First-principles data

bare W(110), reaction W(CO)5* → W(CO)4* + CO* (further dissociation; following W(CO)6 → W(CO)5* + CO*; the grafted W is bonded to four W of the surface), 1.13 nm² cell
functional: r2SCAN+rVV10
remark: not checked against measurements
energy change of the reaction: 0.21 eV
reaction energy to the product, at the best site found: -0.33 eV

amorphous gallium-zinc oxide (1:1 Ga:Zn), O atom (neighbours Ga at 1.80 Å (which has 4 O), Ga at 1.89 Å (5 O), Zn at 1.99 Å (5 O); 2.7 Å from the defect) at interstitial H (charge -1; as H on metal; nearest metals Ga at 1.6 Å, Ga at 2.5 Å, Zn at 2.7 Å, Ga at 2.8 Å and Zn at 3.0 Å)
functional: LAK ΔSCF on r2SCAN geometries
remark: not checked against measurements; a learned potential made the glass; usually not the lowest form at this charge; includes a lasting rearrangement of the glass; without the cell's charged background, about 0.2 eV higher per unit of positive charge
O 1s binding energy relative to the average for oxygen in the defect-free film: -0.73 eV

a-In–Ga–Zn–O with cation ratio In:Ga:Zn = 5:1:6, O atom (neighbours In at 2.08 Å (which has 5 O), In at 2.17 Å (5 O), In at 2.18 Å (5 O), In at 2.32 Å (6 O)), pristine structure from quench run 6, 1 eV line broadening, absolute energy scale set by the measured peak of ZnO
functional: r2SCAN with half a core hole
remark: such values missed their lab check; a learned potential made the glass
rising-edge energy at 0.25 Mb in the O K-edge absorption spectrum: 531.11 eV
E_centroid (O K-edge XAS, 528–548 eV): 538.58 eV
location of the 1st of 4 maxima in the O K-edge absorption cross-section: 532.6 eV
O K-edge XAS peak position (peak 2 of 4): 534.4 eV
energy position of peak 3 of 4 in the O K-edge absorption spectrum: 541.3 eV
photon energy of the 4th of 4 absorption maxima at the oxygen K edge: 545.5 eV

bilayer of SnSSe (Se-Sn-S from the bottom) on GaSe sliding from AbbA BcA to AbbA CaB stacking, registry given bottom first, anions in caps, strained to a shared lattice constant a
functional: optB86b-vdW
remark: not checked against measurements; sensitive to the choice of valence shells
interlayer binding energy (in AbbA BcA stacking): 19.44 meV/Å²
sliding barrier out of AbbA BcA stacking: 16.68 meV per unit cell
sliding barrier per area (out of AbbA BcA stacking): 1.361 meV/Å²
E_b for sliding from AbbA CaB stacking: 13.24 meV per unit cell
peak interlayer shear stress (out of AbbA BcA stacking): 294 MPa